Simulation summary

We ran r²SCAN on InMn2Ca3O8 (Pmm2, #25) and found that its largest spin moment on one atom is 3.310 μB.